Simulation summary

According to r2SCAN meta-GGA, Pt₄RuNi₅ (P4/mmm) has an average atomic basin volume of nickel from Bader analysis of 9.9 Å3, an average atomic basin volume of ruthenium from Bader analysis of 14.1 Å3 and an average atomic basin volume of platinum from Bader analysis of 16.2 Å3.

At the r2SCAN meta-GGA level, BaSrC₂O₆ (C2/c) shows an average atomic basin volume of barium from Bader analysis of 24.3 Å3, an average atomic basin volume of strontium from Bader analysis of 16.8 Å3, an average atomic basin volume of carbon from Bader analysis of 3.4 Å3 and an average atomic basin volume of oxygen from Bader analysis of 16.2 Å3.

According to r2SCAN meta-GGA, Zn₂Ag₃Sr₂ (C2/m) has an average atomic basin volume of strontium from Bader analysis of 21.2 Å3, an average atomic basin volume of silver from Bader analysis of 26.8 Å3 and an average atomic basin volume of zinc from Bader analysis of 21.4 Å3.

At the r2SCAN meta-GGA level, SnNiCa (C2/m) shows an average atomic basin volume of calcium from Bader analysis of 14.9 Å3, an average atomic basin volume of nickel from Bader analysis of 19.7 Å3 and an average atomic basin volume of tin from Bader analysis of 32.0 Å3.

According to r2SCAN meta-GGA, Al₅Ag₃Y₂ (Ibam) has an average atomic basin volume of yttrium from Bader analysis of 17.1 Å3, an average atomic basin volume of silver from Bader analysis of 29.4 Å3 and an average atomic basin volume of aluminum from Bader analysis of 14.8 Å3.

According to r2SCAN meta-GGA, In₂Rh₄MgY (P4/mmm) has an average atomic basin volume of yttrium from Bader analysis of 13.0 Å3, an average atomic basin volume of magnesium from Bader analysis of 5.4 Å3, an average atomic basin volume of rhodium from Bader analysis of 20.7 Å3 and an average atomic basin volume of indium from Bader analysis of 16.4 Å3.

According to r2SCAN meta-GGA, Mg₃As₂ (R3̄c) has an average atomic basin volume of magnesium from Bader analysis of 7.2 Å3 and an average atomic basin volume of arsenic from Bader analysis of 45.6 Å3.

According to r2SCAN meta-GGA, Mn2Si (I4/mmm) has an average atomic basin volume of manganese from Bader analysis of 11.5 Å3 and an average atomic basin volume of silicon from Bader analysis of 12.9 Å3.

According to r2SCAN+rVV10, Bi₂Cs₃Cl₉ (P3̄m1) has an average atomic basin volume of cesium from Bader analysis of 39.3 Å3, an average atomic basin volume of bismuth from Bader analysis of 19.8 Å3 and an average atomic basin volume of chlorine from Bader analysis of 33.8 Å3.

According to r2SCAN meta-GGA, PdBaSi₂ (Pmmn) has an average atomic basin volume of barium from Bader analysis of 28.3 Å3, an average atomic basin volume of palladium from Bader analysis of 22.6 Å3 and an average atomic basin volume of silicon from Bader analysis of 20.2 Å3.

At the r2SCAN meta-GGA level, Al₈AgCa₃ (R3m) shows an average atomic basin volume of calcium from Bader analysis of 14.3 Å3, an average atomic basin volume of silver from Bader analysis of 24.7 Å3 and an average atomic basin volume of aluminum from Bader analysis of 22.3 Å3.

At the r2SCAN+rVV10 level, BaSrRh2Ge2 (P4mm) shows an average atomic basin volume of barium from Bader analysis of 35.4 Å3, an average atomic basin volume of strontium from Bader analysis of 29.2 Å3, an average atomic basin volume of rhodium from Bader analysis of 19.3 Å3 and an average atomic basin volume of germanium from Bader analysis of 28.0 Å3.